r2SCAN+rVV10 gives Ba₆IrO₂ (#15) a density ρ of 4.54 g/cc, an energy above the lowest-energy combination of other phases of 83 meV atom⁻¹, a cohesive energy of the solid of 4.24 eV/atom and an electronic DOS g(EF) of 0.46 per eV per atom.